DFT results

Task: estimate the GGA-PBEsol result for a Mo-vacancy complex (Mo_{Ir}–V_{Ir}) in fcc iridium [Fm3̄m] (in the most stable geometry along its diffusion pathway) (remark: a rival form or path lies close; this method missed its lab check).
Answer: relaxation volume -4.4 Å³

Task: estimate the PBE0-D3(BJ)//ωB97X-D3(BJ) result for the gas-phase dissociation HfI(NMe2)3 → HfI(NMe2)2 + NMe2 (remark: not checked against measurements).
Answer: bond dissociation energy at 0 K 4.13 eV